Simulation summary

[PBEsol] Bi3KS6Tl2 [C2/m, #12] (remark: doubtful: it relaxed to a cell whose proportions differ from the given one's by over 8%): electron effective mass m* = 0.20 mₑ
[PBEsol] r-BN [R3m], sheet, 2 layers (remark: doubtful): electron effective mass m* = 0.50 mₑ
[rev-vdW-DF2] BrInO [Pmmn, #59], two-dimensional structure, 2 monolayers: electron effective mass m* = 0.28 mₑ
[r2SCAN] GdInN2 [R-3m, #166]: electron effective mass m* = 0.16 mₑ
[RPBE+D3] AlCdGaTe4 [I-4, #82] (remark: doubtful): electron effective mass m* = 0.57 mₑ
[LDA] orthorhombic GeS [Pnma]: electron effective mass m* = 0.25 mₑ
[r2SCAN] beta-CdH2O2, two-dimensional structure, 3 monolayers: electron effective mass m* = 0.33 mₑ
[PBE+D3(BJ)] SSeSn [P3m1, #156], two-dimensional structure, 2 monolayers: electron effective mass m* = 0.34 mₑ
[PBEsol+D3(BJ)] ordered Cs0.25K0.5Rb0.25I0.5Br0.5 [I-4m2, #119]: electron effective mass m* = 0.35 mₑ
[GLLB-SC] ordered MoSe0.5Te1.5 [Pmm2, #25]: electron effective mass m* = 0.62 mₑ
[PBE] ordered Cd0.5Zn0.5Se0.25Te0.75 [R3m, #160]: electron effective mass m* = 0.06 mₑ
[LDA] ordered Si2.5Ge0.5N4 [I-4, #82]: electron effective mass m* = 0.61 mₑ
[PBEsol] KO12P3Sn4 [R3c, #161] (remark: doubtful: the result may have an error that comes from the set-up or the analysis): electron effective mass m* = 4.52 mₑ
[PBE+D3(BJ)] BiSbTe3 [R-3m], sheet, 2 layers: electron effective mass m* = 0.09 mₑ
[GLLB-SC] Bi3SbTe6 [Pm, #6]: electron effective mass m* = 0.13 mₑ
[r2SCAN] ordered AlSb0.25As0.75 [P-43m, #215]: electron effective mass m* = 0.20 mₑ